When NEt3 adsorbed on Si(100)-(2×1), with one OH and one H on each dimer, and every OH on the same side of the row (coverage 0.85 per nm², intact) is calculated with RPBE-D3//r2SCAN+rVV10 (remark: not checked against measurements), the adsorption energy, negative when adsorption is favourable is -0.86 eV.
When SiH2 on Ru(0001) bearing a (2×2) quarter layer of O at hcp sites (undissociated, 0.99 molecules/nm²) is calculated with vdW-DF2 (remark: not checked against measurements; a bond of the surface opens), the adsorption energy, negative when adsorption is favourable is -3.24 eV.
We ran HSE06-D3//r2SCAN+rVV10 on Ti(NMe2)4 adsorbed on bare monoclinic ZrO2(-111) (coverage 0.75 per nm², intact) (remark: not checked against measurements) and found that its adsorption energy, negative when adsorption is favourable is -3.22 eV.
When Rh(CH2CHCH2)3 adsorbed on Rh(111) precovered with 10.2 O per nm² (1.57 nm² cell) is calculated with r2SCAN+rVV10//rev-vdW-DF2 (remark: the same calculation in rev-vdW-DF2 missed its lab check on clean surfaces; the slab's lower magnetic state isn't used), the surface binding energy of the adsorbate, E_b (negative if bound) is -1.82 eV.
We ran RPBE-D3//r2SCAN+rVV10 on EtSH adsorbed on a free monolayer of WS2 (undissociated, 0.72 molecules/nm²) (remark: not checked against measurements) and found that its adsorption energy, negative when adsorption is favourable is -0.39 eV.
When ZnEt2 adsorbed on a free monolayer of MoS2 (undissociated, 0.72 molecules/nm²) is calculated with HSE06-D3//r2SCAN+rVV10 (remark: not checked against measurements), the adsorption energy, negative when adsorption is favourable is -0.74 eV.
We ran r2SCAN+rVV10//rev-vdW-DF2 on the ZnCl2 adsorbate on Ni(111) (remark: the same calculation in rev-vdW-DF2 missed its lab check; some starts fell apart, so it may be short-lived) and found that its surface binding energy of the adsorbate, E_b (negative if bound) is -2.07 eV and its formation energy referenced to solid Zn and gas-phase HCl and H2 is -2.79 eV.
When Zr(NMe2)4 adsorbed on β-Si3N4(0001) with 6.0 F and 6.0 NH per nm² (undissociated, 0.67 molecules/nm²) is calculated with r2SCAN+rVV10 (remark: not checked against measurements; at best metastable, as a reacted form is lower in r2SCAN+rVV10), the adsorption energy, negative when adsorption is favourable is -0.77 eV.
We ran HSE06-D3//r2SCAN+rVV10 on NH2 adsorbed on AlN(0001), with NH2 on three in four of the top Al atoms and NH3 on the rest (undissociated, 1.00 molecules/nm²) (remark: not checked against measurements; the slab has an unscreened polarization field) and found that its adsorption energy, negative when adsorption is favourable is -0.18 eV.
When AlMe2(OiPr) adsorbed on amorphous InGaZnO4 with 6.9 OH per nm² (coverage 0.86 per nm², intact) is calculated with r2SCAN+rVV10 (remark: not checked against measurements; one small patch, and a learned potential made the glass; counts from the monomer, though the vapour can be largely dimers; the surface is metastable, as it has a lower form; a bond of the surface opens), the adsorption energy, negative when adsorption is favourable is -2.98 eV.
We ran RPBE-D3//r2SCAN+rVV10 on EtI adsorbed on amorphous SiO2 with 2.1 OSiMe3 and 2.1 OH per nm² (undissociated, 0.69 molecules/nm²) (remark: not checked against measurements; distant slab atoms move, so it may depend on the cell's size; one small patch, and a learned potential made the glass; the surface is metastable, as it has a lower form) and found that its adsorption energy, negative when adsorption is favourable is -0.48 eV.
We ran RPBE//rev-vdW-DF2 on NbBr5 adsorbate on NbSi2(10-12), Si-terminated (remark: the same calculation in rev-vdW-DF2 missed its lab check; some starts fell apart, so it may be short-lived) and found that its surface binding energy of the adsorbate, E_b (negative if bound) is -1.08 eV and its formation energy referenced to solid Nb and gas-phase HBr and H2 is -4.51 eV.
When SiMe3(OEt) adsorbed on bare Cu2O(111) (undissociated, 0.81 molecules/nm²) is calculated with RPBE-D3//r2SCAN+rVV10 (remark: not checked against measurements), the adsorption energy, negative when adsorption is favourable is -1.36 eV.
We ran ωB97M-V//r2SCAN+rVV10 on EtSH adsorbed on hydroxylated bixbyite Y2O3(111), with 3.1 bridging OH per nm² (undissociated, 0.52 molecules/nm²) (remark: not checked against measurements; at best metastable, as a reacted form is lower in r2SCAN+rVV10) and found that its adsorption energy, negative when adsorption is favourable is -0.75 eV.
We ran rev-vdW-DF2//r2SCAN+rVV10 on Pt(MeCp)Me3 adsorbed on fluorinated β-Ga2O3(010), with 2.9 terminal F and 8.7 bridging F per nm² (coverage 0.73 per nm², intact) (remark: not checked against measurements; the surface is metastable, as it has a lower form; a bond of the surface opens) and found that its adsorption energy, negative when adsorption is favourable is -1.27 eV.
We ran optB88-vdW//rev-vdW-DF2 on adsorbed SiI2 on Ni–Si-terminated NiSi(010) (lattice constants ordered b < a < c) (remark: the same calculation in rev-vdW-DF2 missed its lab check) and found that its surface binding energy of the adsorbate, E_b (negative if bound) is -3.05 eV and its formation energy w.r.t. HI(g) + SiH4(g) + H2(g) is -3.17 eV.